Relaxed structures from a DFT study of V on Si's site near the interface of SiO2 on the polar faces of 4H-SiC

They can include metastable forms and reference structures, such as a clean host or a free molecule. Learned potentials proposed many of the starting structures, and made any amorphous part.

A periodic cell (C91H8O63Si119V, charge -1, net moment 2 μB), relaxed in r2SCAN:
282
Lattice="11.0972 0 0 -0.4268 11.089 0 -0.8096 0.6209 25.9901" pbc="T T T"
C 4.049 4.621 0.505
C 3.14 7.647 0.622
C 4.925 1.646 0.654
C 1.003 5.301 0.728
C 6.004 6.845 0.667
C 8.29 9.182 0.672
C 10.862 0.121 0.766
C 7.944 1.076 0.753
C 1.883 2.386 0.77
C 10.021 3.031 0.786
C 7.024 3.912 0.785
C 9.277 5.971 0.778
C 0.162 8.299 0.812
C 5.295 9.832 0.793
C 2.31 10.572 0.765
Si 3.615 2.905 1.236
Si 2.763 5.862 1.165
Si 5.717 5.148 1.298
V 7.87 7.298 1.255
Si 4.854 8.095 1.338
Si 1.873 8.829 1.341
Si 7.028 10.351 1.283
Si 1.454 0.672 1.383
Si 6.587 2.202 1.354
Si 0.603 3.585 1.384
Si 8.747 4.309 1.384
Si -0.215 6.579 1.431
Si 9.962 9.519 1.384
Si 4.027 11.053 1.366
Si 9.63 1.36 1.496
C 2.748 5.855 3.13
C 6.584 2.164 3.245
C 3.613 2.909 3.17
C 5.72 5.122 3.206
C 4.866 8.087 3.229
C 1.895 8.817 3.236
C 7.022 10.326 3.209
C 4.025 11.048 3.25
C 1.461 0.678 3.268
C 9.594 1.394 3.337
C 0.612 3.619 3.267
C 8.73 4.363 3.265
C -0.227 6.58 3.292
C 7.87 7.331 3.329
C 9.991 9.533 3.272
Si 5.303 3.403 3.846
Si 2.334 4.139 3.82
Si 4.446 6.355 3.825
Si 1.487 7.081 3.849
Si 6.597 8.569 3.838
Si 6.164 0.44 3.866
Si 3.176 1.19 3.859
Si 0.201 1.906 3.921
Si 8.292 2.645 3.889
Si 10.434 4.857 3.889
Si 7.437 5.62 3.858
Si 9.56 7.809 3.895
Si 3.598 9.316 3.868
Si 0.606 10.035 3.882
Si 8.715 10.757 3.904
C 2.335 4.138 5.741
C 4.448 6.355 5.74
C 6.159 0.431 5.766
C 3.175 1.185 5.769
C 0.192 1.909 5.802
C 8.289 2.64 5.779
C 5.303 3.391 5.755
C 10.434 4.861 5.778
C 7.433 5.594 5.768
C 1.488 7.084 5.755
C 9.589 7.821 5.793
C 6.574 8.583 5.758
C 3.596 9.317 5.77
C 0.614 10.042 5.785
C 8.715 10.764 5.792
Si 1.472 0.68 6.407
Si 9.569 1.405 6.391
Si 6.577 2.15 6.382
Si 3.604 2.905 6.389
Si 0.63 3.642 6.383
Si 8.718 4.371 6.38
Si 5.724 5.121 6.369
Si 2.757 5.857 6.385
Si -0.223 6.591 6.378
Si 7.857 7.338 6.358
Si 4.877 8.081 6.378
Si 1.899 8.81 6.393
Si 10.004 9.541 6.407
Si 7.003 10.288 6.403
Si 4.027 11.038 6.394
C 7.854 7.346 8.249
C 1.47 0.684 8.304
C 9.569 1.406 8.271
C 6.573 2.142 8.273
C 3.604 2.9 8.297
C 0.636 3.641 8.27
C 8.724 4.369 8.266
C 5.716 5.125 8.26
C 2.75 5.855 8.292
C -0.219 6.593 8.262
C 4.875 8.077 8.281
C 1.897 8.81 8.291
C 10.003 9.551 8.298
C 7.005 10.296 8.302
C 4.025 11.035 8.299
Si 6.984 3.873 8.849
Si 9.153 6.128 8.837
Si 7.865 0.932 8.925
Si 4.874 1.666 8.946
Si 1.901 2.415 8.932
Si 10.031 3.12 8.861
Si 4.025 4.623 8.927
Si 1.044 5.36 8.92
Si 6.156 6.846 8.897
Si 3.179 7.579 8.926
Si 0.188 8.314 8.911
Si 8.287 9.059 8.912
Si 5.3 9.798 8.93
Si 2.322 10.536 8.924
Si -0.673 11.28 8.918
C 10.042 3.11 10.728
C 6.975 3.863 10.705
C 9.152 6.134 10.692
C 7.868 0.938 10.841
C 1.898 2.423 10.844
C 4.027 4.624 10.841
C 1.042 5.357 10.836
C 6.156 6.844 10.801
C 3.182 7.582 10.838
C 0.183 8.31 10.807
C 8.286 9.059 10.813
C 5.299 9.799 10.84
C 2.317 10.538 10.817
C -0.678 11.289 10.816
C 4.87 1.665 10.882
Si 8.722 4.369 11.118
Si 1.462 0.69 11.423
Si 5.761 5.107 11.405
Si -0.268 6.576 11.412
Si 7.872 7.314 11.403
Si 1.886 8.813 11.432
Si 10.003 9.557 11.411
Si 9.577 1.44 11.466
Si 6.596 2.179 11.464
Si 3.591 2.915 11.512
Si 0.594 3.636 11.469
Si 2.754 5.858 11.469
Si 4.891 8.075 11.476
Si 7.011 10.294 11.453
Si 4.011 11.012 11.49
C 8.728 4.353 12.845
C 1.466 0.692 13.283
C 5.804 5.095 13.29
C -0.297 6.549 13.319
C 7.889 7.286 13.306
C 1.866 8.811 13.311
C 10.005 9.573 13.285
C 7.01 10.293 13.345
C 6.608 2.191 13.403
C 0.554 3.641 13.428
C 2.772 5.873 13.38
C 4.907 8.069 13.424
C 4.008 10.995 13.416
C 9.573 1.467 13.45
C 3.572 2.935 13.48
Si 7.625 5.453 13.819
Si 8.345 2.893 13.902
Si 10.184 4.808 13.872
Si 4.542 6.314 13.941
Si 1.409 7.088 13.915
Si 9.584 7.83 13.869
Si 0.606 10.06 13.903
Si 8.718 10.793 13.948
Si 6.158 0.441 13.977
Si 3.152 1.161 13.978
Si 0.215 1.889 14.008
Si 5.336 3.427 13.981
Si 6.65 8.542 13.982
Si 3.544 9.231 14.047
Si 2.236 4.209 14.059
C 8.708 4.422 15.171
H 1.248 7.165 15.362
O 9.525 7.964 15.503
O 6.046 0.436 15.595
O 2.947 1.04 15.612
O 5.498 3.639 15.616
O 4.777 6.18 15.574
O 6.974 8.582 15.618
O 0.657 10.227 15.552
O 8.721 10.537 15.584
O 0.42 1.678 15.672
O 1.981 4.492 15.679
O 3.311 8.96 15.667
Si 1.519 0.561 16.237
Si 8.472 9.027 16.151
H 8.688 4.463 16.257
Si 5.172 4.93 16.54
H 10.388 1.776 17.093
Si 2.384 5.145 17.115
O 2.425 6.762 17.112
Si 3.062 8.259 17.124
Si 6.207 0.762 17.153
O 7.437 1.795 17.316
O 3.866 4.585 17.43
O 4.87 1.482 17.735
O 6.261 5.299 17.67
O 8.734 8.979 17.72
O 1.634 0.431 17.838
O 4.526 8.188 17.792
O 6.056 10.423 17.884
O 10.004 1.55 17.952
O 2.073 9.119 18.076
O 1.482 4.594 18.339
Si 8.592 2.168 18.386
O 8.704 3.792 18.514
Si 5.555 9.079 18.648
O 8.929 6.498 18.701
Si 1.452 10.338 18.949
Si 8.369 8.002 18.951
Si 4.539 2.229 19.14
O 6.756 8.079 19.056
O 2.976 2.61 19.271
Si 5.87 5.052 19.267
O 5.472 3.496 19.419
Si 8.69 5.09 19.486
O 0.033 10.025 19.643
Si 1.869 3.711 19.661
H 4.821 5.948 19.743
O 8.147 1.465 19.772
O 4.814 9.557 19.986
O 7.218 5.241 20.145
O 0.514 3.003 20.198
O 2.474 10.687 20.176
O 4.953 1.166 20.271
O 9.021 8.6 20.287
O 9.797 4.882 20.634
Si 4.029 10.778 20.673
Si 10.071 9.703 20.825
O 2.434 4.652 20.88
Si 8.649 1.183 21.28
Si -0.527 3.617 21.297
O 9.235 11.002 21.305
O 9.506 2.493 21.719
O 1.079 6.718 21.736
O -0.238 9.029 22.064
O 7.318 0.959 22.189
Si 1.656 5.263 22.178
O 4.484 10.697 22.218
O 0.405 4.237 22.487
Si 0.206 7.643 22.748
Si 5.599 11.541 23.061
O 10.001 6.761 23.169
O 2.521 5.512 23.514
O 5.206 1.583 23.837
O 1.136 7.938 24.038
O 8.878 4.432 24.081
O 4.103 3.708 24.219
O 3.91 8.201 24.214
O 9.754 2.015 24.308
O 5.061 6.004 24.283
O 2.381 10.138 24.335
O 8.709 10.379 24.289
O 6.143 10.641 24.257
O -0.002 11.239 24.333
O 2.61 1.6 24.375
O 6.67 8.25 24.373
Si 9.636 5.849 24.452
Si 3.675 5.183 24.617
Si 4.065 2.219 24.764
Si 5.269 7.524 24.836
Si 2.435 8.581 24.765
Si 7.31 9.713 24.856
Si 1.491 11.334 24.916
Si 9.626 11.614 24.891
Si 8.805 3.111 25.052
O 7.439 2.149 25.332
O -0.055 5.654 25.283
O 8.593 6.729 25.316
H 0.99 3.019 25.665
H 6.245 4.521 25.68
H -0.672 8.872 25.707
H 4.46 10.462 25.69

A periodic cell (C91H8O63Si119V, charge -1, net moment 2 μB), relaxed in r2SCAN:
282
Lattice="11.0972 0 0 -0.4268 11.089 0 -0.8096 0.6209 25.9901" pbc="T T T"
C 4.016 4.577 0.512
C 3.096 7.678 0.62
C 8.33 9.161 0.598
C 7.945 1.147 0.728
C 4.943 1.643 0.71
C 0.916 5.408 0.735
C 10.847 0.22 0.776
C 1.86 2.435 0.778
C 5.866 6.811 0.789
C 0.168 8.375 0.841
C 5.294 9.827 0.772
C 2.307 10.622 0.76
C 9.987 3.135 0.852
C 6.993 3.948 0.854
C 9.196 6.056 1.014
Si 2.722 5.884 1.141
V 7.773 7.321 1.085
Si 7.054 10.366 1.184
Si 3.602 2.893 1.26
Si 1.44 0.721 1.392
Si 6.582 2.221 1.41
Si 0.58 3.661 1.378
Si 5.647 5.118 1.375
Si 4.783 8.123 1.378
Si 1.864 8.884 1.353
Si 9.962 9.589 1.366
Si 4.029 11.061 1.383
Si 9.62 1.435 1.495
Si 8.706 4.352 1.456
Si -0.238 6.675 1.471
C 2.728 5.877 3.123
C 3.599 2.919 3.191
C 7.851 7.347 3.226
C 1.886 8.853 3.249
C 7.021 10.351 3.157
C 1.451 0.711 3.277
C 9.577 1.435 3.341
C 6.575 2.185 3.286
C 0.601 3.665 3.269
C 8.705 4.39 3.325
C 5.685 5.125 3.259
C -0.252 6.63 3.325
C 4.832 8.117 3.254
C 9.978 9.577 3.262
C 4.017 11.06 3.264
Si 2.322 4.161 3.828
Si 4.419 6.376 3.842
Si 6.58 8.6 3.798
Si 6.16 0.45 3.864
Si 3.166 1.206 3.874
Si 0.188 1.941 3.921
Si 8.278 2.665 3.924
Si 5.282 3.409 3.886
Si 10.421 4.893 3.908
Si 7.409 5.649 3.864
Si 1.476 7.115 3.856
Si 9.53 7.854 3.878
Si 3.579 9.344 3.896
Si 0.59 10.067 3.887
Si 8.702 10.792 3.889
C 2.325 4.156 5.75
C 6.569 8.598 5.733
C 6.152 0.441 5.767
C 3.165 1.2 5.781
C 0.181 1.932 5.805
C 8.277 2.66 5.803
C 5.29 3.403 5.782
C 10.424 4.884 5.791
C 7.418 5.625 5.77
C 4.429 6.373 5.751
C 1.476 7.105 5.761
C 9.563 7.845 5.781
C 3.583 9.337 5.788
C 0.6 10.062 5.789
C 8.702 10.788 5.784
Si 1.46 0.699 6.413
Si 9.56 1.423 6.397
Si 6.566 2.16 6.396
Si 3.59 2.92 6.405
Si 0.62 3.661 6.392
Si 8.705 4.394 6.387
Si 5.709 5.14 6.377
Si 2.742 5.875 6.395
Si -0.239 6.616 6.377
Si 7.843 7.361 6.364
Si 4.868 8.098 6.377
Si 1.885 8.83 6.402
Si 9.987 9.563 6.404
Si 6.997 10.302 6.398
Si 4.019 11.055 6.405
C 1.46 0.697 8.309
C 9.561 1.416 8.276
C 6.564 2.15 8.283
C 3.593 2.911 8.308
C 0.626 3.654 8.277
C 8.713 4.383 8.271
C 5.707 5.137 8.266
C 2.74 5.868 8.298
C -0.231 6.61 8.262
C 7.844 7.359 8.252
C 4.87 8.09 8.281
C 1.887 8.823 8.297
C 9.993 9.563 8.297
C 6.998 10.304 8.3
C 4.018 11.047 8.306
Si 9.144 6.141 8.841
Si 7.858 0.94 8.93
Si 1.89 2.426 8.941
Si 10.021 3.131 8.866
Si 6.975 3.882 8.855
Si 4.015 4.634 8.934
Si 1.033 5.373 8.924
Si 6.148 6.857 8.902
Si 3.172 7.592 8.929
Si 0.178 8.327 8.915
Si 8.28 9.07 8.914
Si 5.294 9.808 8.934
Si 2.313 10.548 8.929
Si -0.682 11.29 8.923
Si 4.865 1.676 8.956
C 10.035 3.113 10.732
C 6.969 3.867 10.71
C 9.146 6.138 10.694
C 7.863 0.941 10.845
C 4.021 4.629 10.845
C 1.035 5.363 10.839
C 6.151 6.849 10.804
C 3.177 7.588 10.839
C 0.177 8.316 10.81
C 8.282 9.063 10.813
C 5.295 9.803 10.842
C 2.31 10.544 10.82
C -0.684 11.293 10.82
C 4.864 1.67 10.888
C 1.891 2.429 10.85
Si 8.716 4.373 11.123
Si 1.456 0.694 11.427
Si 5.755 5.111 11.409
Si -0.273 6.58 11.415
Si 7.867 7.317 11.405
Si 1.881 8.818 11.436
Si 9.997 9.561 11.416
Si 9.572 1.443 11.474
Si 6.591 2.181 11.47
Si 3.585 2.92 11.517
Si 0.587 3.641 11.474
Si 2.748 5.863 11.473
Si 4.887 8.078 11.479
Si 7.008 10.295 11.455
Si 4.006 11.015 11.493
C 8.724 4.351 12.849
C 1.463 0.69 13.285
C 5.801 5.093 13.292
C -0.299 6.547 13.319
C 7.887 7.283 13.303
C 1.865 8.81 13.314
C 10.003 9.571 13.289
C 7.011 10.287 13.343
C 6.606 2.185 13.409
C 0.55 3.64 13.431
C 2.768 5.873 13.383
C 4.906 8.066 13.424
C 4.005 10.991 13.414
C 9.57 1.463 13.461
C 3.569 2.934 13.482
Si 7.622 5.452 13.822
Si 8.341 2.892 13.909
Si 10.181 4.807 13.876
Si 4.54 6.311 13.945
Si 1.406 7.087 13.919
Si 9.583 7.827 13.868
Si 0.605 10.057 13.905
Si 6.158 0.428 13.973
Si 3.152 1.159 13.978
Si 0.214 1.887 14.014
Si 5.334 3.423 13.983
Si 6.648 8.536 13.981
Si 8.715 10.785 13.96
Si 2.233 4.206 14.061
Si 3.545 9.226 14.052
C 8.704 4.422 15.175
H 1.243 7.163 15.366
O 9.526 7.949 15.5
O 6.056 0.374 15.586
O 2.953 1.034 15.611
O 5.499 3.632 15.616
O 4.78 6.174 15.576
O 6.972 8.56 15.616
O 0.66 10.221 15.552
O 8.716 10.514 15.594
O 0.43 1.672 15.675
O 1.98 4.48 15.68
O 3.328 8.937 15.671
Si 1.528 0.551 16.241
Si 8.468 9 16.158
H 8.684 4.46 16.261
Si 5.175 4.922 16.541
Si 6.231 0.68 17.145
H 10.403 1.739 17.081
Si 2.384 5.125 17.119
O 2.421 6.742 17.113
Si 3.08 8.229 17.128
O 7.457 1.713 17.301
O 3.869 4.575 17.426
O 4.893 1.389 17.722
O 6.264 5.282 17.673
O 8.73 8.914 17.725
O 4.541 8.136 17.804
O 1.226 11.496 17.835
O 10.022 1.479 17.931
O 6.09 10.344 17.874
O 2.1 9.099 18.074
O 1.493 4.555 18.341
Si 8.607 2.077 18.378
O 8.686 3.702 18.493
O 8.921 6.408 18.679
Si 5.574 9.022 18.664
Si 1.472 10.313 18.945
Si 8.384 7.92 18.951
Si 4.551 2.158 19.108
O 6.773 8.022 19.089
O 2.979 2.514 19.167
Si 5.872 4.995 19.264
O 5.468 3.439 19.371
Si 8.689 4.999 19.468
Si 1.883 3.599 19.613
O 0.04 9.992 19.603
O 8.18 1.349 19.758
H 4.829 5.885 19.764
O 4.832 9.528 19.991
O 0.517 2.892 20.12
O 7.223 5.159 20.142
O 2.484 10.647 20.185
O 4.956 1.129 20.271
O 9.089 8.479 20.276
O 9.804 4.759 20.597
Si 4.04 10.744 20.689
Si -0.973 9.602 20.804
O 2.498 4.446 20.872
Si -0.511 3.49 21.241
Si 8.669 1.059 21.274
O 9.242 10.863 21.31
O 9.547 2.359 21.702
O 1.277 6.56 21.695
O -0.088 8.911 21.974
O 7.331 0.905 22.182
Si 1.704 5.058 22.159
O 4.483 10.665 22.234
O 0.422 4.082 22.428
Si 0.342 7.502 22.637
O -0.941 6.568 22.953
Si 5.751 11.253 23.094
O 2.513 5.14 23.551
O 6.492 10.044 23.828
O 1.238 7.773 23.962
O 5.425 1.144 24.167
O 0.444 0.616 24.325
O 4.435 3.584 24.284
O 4.92 6.005 24.297
O 3.907 8.318 24.274
O 2.134 10.109 24.281
O 8.828 10.593 24.338
O 2.818 1.57 24.358
O 9.666 2.344 24.37
O 8.578 4.947 24.383
Si 9.447 6.421 24.407
Si 3.704 4.984 24.637
O 8.897 7.986 24.556
Si 7.721 9.34 24.742
Si 4.283 2.083 24.829
Si 2.377 8.591 24.753
Si 10.032 0.808 24.887
O 6.63 7.949 24.874
Si 1.485 11.434 24.899
Si 5.107 7.465 24.963
Si 8.699 3.437 25.106
O -0.319 6.057 25.333
O 7.367 2.389 25.353
H 0.987 3.057 25.67
H -0.658 8.931 25.739
H 4.414 10.419 25.669
H 6.212 4.56 25.752

A periodic cell (C91H8O63Si119V, charge -2, net moment 1 μB), relaxed in r2SCAN:
282
Lattice="11.0972 0 0 -0.4268 11.089 0 -0.8096 0.6209 25.9901" pbc="T T T"
C 4.085 4.678 0.528
C 6.266 6.775 0.574
C 8.354 9.17 0.648
C 4.981 1.631 0.655
C 0.913 5.312 0.709
C 3.161 7.605 0.688
C 10.941 0.109 0.765
C 8.008 1.036 0.752
C 1.946 2.387 0.75
C 10.05 3.025 0.776
C 7.067 3.862 0.8
C 5.362 9.793 0.764
C 2.394 10.531 0.755
C 0.217 8.291 0.857
C 9.221 6.046 1.071
Si 3.688 2.931 1.205
Si 2.755 5.837 1.171
Si 4.965 8.014 1.212
Si 5.774 5.119 1.273
Si 7.082 10.326 1.275
Si 4.099 11.026 1.347
Si 1.541 0.657 1.356
Si 6.638 2.165 1.352
Si 0.63 3.573 1.351
Si 8.774 4.321 1.403
V 7.981 7.335 1.358
Si 1.935 8.809 1.38
Si 10.028 9.515 1.386
Si 9.686 1.348 1.491
Si -0.226 6.59 1.482
C 2.768 5.825 3.146
C 3.663 2.889 3.165
C 5.778 5.098 3.201
C 4.935 8.037 3.166
C 7.072 10.294 3.209
C 4.085 11.017 3.241
C 1.522 0.657 3.255
C 9.647 1.365 3.338
C 6.638 2.128 3.251
C 0.657 3.6 3.254
C 8.773 4.31 3.3
C -0.169 6.571 3.35
C 1.944 8.797 3.266
C 10.04 9.513 3.282
C 7.923 7.31 3.384
Si 3.235 1.167 3.842
Si 5.353 3.377 3.833
Si 2.377 4.11 3.815
Si 4.49 6.322 3.797
Si 6.632 8.543 3.837
Si 3.664 9.278 3.837
Si 6.214 0.41 3.861
Si 0.255 1.884 3.905
Si 8.341 2.608 3.9
Si 10.478 4.834 3.894
Si 7.488 5.581 3.866
Si 1.535 7.058 3.873
Si 9.621 7.79 3.925
Si 0.659 10.019 3.884
Si 8.764 10.731 3.902
C 2.376 4.109 5.744
C 4.491 6.329 5.729
C 6.204 0.403 5.766
C 3.222 1.157 5.763
C 0.237 1.883 5.797
C 8.332 2.606 5.792
C 5.348 3.365 5.752
C 10.478 4.834 5.79
C 7.477 5.566 5.779
C 1.536 7.062 5.778
C 9.634 7.801 5.819
C 6.613 8.557 5.761
C 3.649 9.286 5.756
C 0.658 10.021 5.79
C 8.757 10.738 5.796
Si 1.518 0.658 6.399
Si 9.614 1.377 6.388
Si 6.618 2.122 6.379
Si 3.648 2.878 6.38
Si 0.673 3.615 6.381
Si 8.76 4.341 6.38
Si 5.765 5.095 6.361
Si 2.802 5.829 6.381
Si -0.178 6.566 6.383
Si 7.898 7.312 6.358
Si 4.918 8.051 6.371
Si 1.947 8.787 6.387
Si 10.048 9.52 6.412
Si 7.045 10.262 6.399
Si 4.072 11.008 6.382
C 1.507 0.66 8.302
C 9.607 1.379 8.273
C 6.608 2.115 8.274
C 3.642 2.873 8.295
C 0.672 3.614 8.272
C 8.759 4.343 8.271
C 5.751 5.099 8.259
C 2.788 5.827 8.293
C -0.184 6.567 8.27
C 7.888 7.321 8.254
C 4.911 8.05 8.28
C 1.935 8.788 8.291
C 10.04 9.528 8.305
C 7.042 10.27 8.304
C 4.061 11.007 8.294
Si 7.017 3.847 8.846
Si 9.187 6.103 8.836
Si 7.901 0.907 8.921
Si 4.909 1.639 8.94
Si 1.937 2.389 8.927
Si 10.065 3.095 8.858
Si 4.061 4.596 8.922
Si 1.08 5.334 8.916
Si 6.19 6.819 8.894
Si 3.214 7.554 8.919
Si 0.225 8.29 8.909
Si 8.322 9.034 8.911
Si 5.334 9.771 8.924
Si 2.357 10.512 8.918
Si -0.636 11.256 8.917
C 10.069 3.085 10.726
C 7.001 3.838 10.705
C 9.179 6.109 10.693
C 7.897 0.914 10.842
C 1.927 2.398 10.841
C 4.057 4.598 10.838
C 1.07 5.332 10.833
C 6.183 6.82 10.802
C 3.21 7.559 10.833
C 0.212 8.286 10.808
C 8.313 9.036 10.815
C 5.327 9.774 10.838
C 2.344 10.514 10.814
C -0.648 11.265 10.816
C 4.899 1.639 10.88
Si 8.749 4.344 11.115
Si 1.49 0.665 11.419
Si 5.788 5.083 11.403
Si -0.241 6.551 11.408
Si 7.899 7.29 11.401
Si 1.914 8.791 11.428
Si 10.03 9.533 11.409
Si 9.605 1.416 11.462
Si 6.622 2.154 11.464
Si 3.619 2.889 11.505
Si 0.621 3.61 11.459
Si 2.781 5.835 11.457
Si 4.916 8.051 11.471
Si 7.036 10.27 11.45
Si 4.036 10.987 11.485
C 8.748 4.329 12.843
C 1.487 0.667 13.28
C 5.825 5.073 13.291
C -0.276 6.525 13.318
C 7.911 7.262 13.305
C 1.887 8.789 13.308
C 10.025 9.549 13.284
C 7.028 10.272 13.345
C 9.595 1.444 13.447
C 6.628 2.167 13.409
C 0.574 3.614 13.411
C 2.794 5.852 13.361
C 4.926 8.047 13.422
C 4.024 10.97 13.41
C 3.593 2.909 13.474
Si 7.647 5.429 13.818
Si 8.366 2.87 13.902
Si 10.207 4.783 13.865
Si 4.558 6.291 13.934
Si 1.432 7.064 13.905
Si 9.604 7.808 13.87
Si 0.625 10.037 13.9
Si 8.737 10.77 13.944
Si 6.169 0.415 13.979
Si 3.17 1.136 13.977
Si 0.236 1.867 13.999
Si 5.354 3.405 13.981
Si 2.255 4.187 14.03
Si 6.667 8.518 13.975
Si 3.562 9.208 14.049
C 8.734 4.399 15.168
H 1.274 7.141 15.351
O 9.537 7.946 15.504
O 0.669 10.207 15.55
O 6.009 0.399 15.594
O 2.957 1.013 15.612
O 5.494 3.624 15.617
O 1.98 4.488 15.634
O 4.765 6.16 15.569
O 6.981 8.559 15.611
O 8.733 10.516 15.578
O 0.438 1.662 15.664
O 3.324 8.934 15.671
Si 8.476 9.007 16.145
Si 1.527 0.54 16.241
H 8.716 4.442 16.254
Si 5.145 4.91 16.539
H 10.366 1.788 17.048
Si 6.154 0.756 17.15
Si 2.352 5.128 17.079
O 2.415 6.745 17.11
Si 3.045 8.246 17.132
O 7.389 1.788 17.265
O 3.828 4.56 17.411
O 4.824 1.489 17.731
O 6.215 5.295 17.678
O 8.71 8.967 17.715
O 4.488 8.194 17.841
O 1.197 11.5 17.843
O 9.957 1.543 17.889
O 6.001 10.428 17.902
O 2.039 9.102 18.067
O 1.391 4.54 18.229
Si 8.547 2.153 18.335
O 8.637 3.775 18.472
O 8.861 6.471 18.648
Si 5.519 9.092 18.691
Si 8.332 7.979 18.935
Si 1.431 10.315 18.961
Si 4.47 2.234 19.136
O 6.724 8.085 19.061
O 2.908 2.623 19.257
Si 5.812 5.051 19.274
O 5.408 3.498 19.416
Si 8.628 5.071 19.449
Si 1.758 3.708 19.591
O 0.014 9.991 19.645
O 8.097 1.429 19.704
H 4.767 5.952 19.744
O 4.815 9.578 20.048
O 0.417 2.964 20.111
O 7.169 5.231 20.133
O 2.453 10.656 20.189
O 4.887 1.176 20.267
O 9.009 8.542 20.264
O 9.74 4.859 20.581
O 2.243 4.745 20.743
Si 3.998 10.793 20.722
Si 10.031 9.666 20.814
Si 8.595 1.146 21.217
Si -0.605 3.575 21.24
O 9.178 10.97 21.231
O 9.432 2.454 21.666
O 0.906 6.707 21.882
O 7.277 0.929 22.119
Si 1.53 5.226 22.143
O -0.335 9.018 22.084
O 4.435 10.771 22.275
O 0.316 4.162 22.422
Si -0.016 7.629 22.851
Si 5.589 11.624 23.081
O 9.715 6.822 23.2
O 2.477 5.213 23.388
O 5.299 1.783 23.774
O 8.993 4.265 23.981
O 5.258 5.977 24.114
O 0.765 8.008 24.206
O 6.834 8.397 24.179
O 2.803 1.445 24.34
O 9.915 1.98 24.314
O 3.298 7.249 24.344
O 8.783 10.431 24.268
O 6.175 10.759 24.289
O 0.142 11.154 24.345
O 4.089 3.879 24.413
Si 9.243 5.836 24.41
O 2.495 9.88 24.371
Si 3.67 5.532 24.51
Si 4.122 2.346 24.746
O 7.686 6.161 24.696
Si 6.279 6.995 24.837
Si 2.243 8.317 24.825
Si 7.367 9.8 24.812
Si 1.666 11.185 24.89
Si 9.774 11.585 24.888
Si 8.904 3.042 25.032
O 7.553 2.065 25.334
O -0.444 5.867 25.321
H 1.063 3.009 25.642
H 6.28 4.425 25.697
H 4.538 10.455 25.662
H -0.613 8.835 25.755
